Simulation summary

- h-BN, beryllium-for-boron substitution, at the measured lattice, charge 0, spin 1/2, about C2v symmetry, nucleus: B with 3 N at 1.44 to 1.45 Å, 1.44 Å from the atom with the most spin, mean of 2 alike: r²SCAN on HSE06 geometries (remark: in a test radical the isotropic part was over 25% off the all-electron value) a_iso(¹¹B) -13.2 MHz, ¹¹B anisotropic hyperfine constant b (A∥ = a + 2b) 1.75 MHz